DFT results

* CsBrF$_{4}$ [#71]: DFT (r2SCAN) avg. Bader charge (Cs) 0.95 e, avg. Bader charge (Br) 1.51 e, avg. Bader charge (F) -0.62 e
* PdDyAs [#62]: DFT (r2SCAN) avg. Bader charge (Dy) 1.63 e, avg. Bader charge (Pd) -0.54 e, avg. Bader charge (As) -1.09 e